## Cd6 S3 Se1 Te2 [P3m1, No. 156]
PET-OMat-S (machine-learned potential) results
shear modulus (Hill average): 12.61 GPa
Young's modulus (Hill average): 34.53 GPa
elastic constant C11: 63.76 GPa
elastic constant C12: 36.22 GPa
elastic constant C13: 30.87 GPa
elastic constant C33: 71.74 GPa

## rosiaite-type NiSb₂O₆
SevenNet-0 (machine-learned potential) results
shear modulus (Hill average): 56.98 GPa
Young's modulus (Hill average): 148.2 GPa
elastic constant C11: 267.8 GPa
elastic constant C12: 134.2 GPa
elastic constant C13: 67.79 GPa
elastic constant C33: 136.0 GPa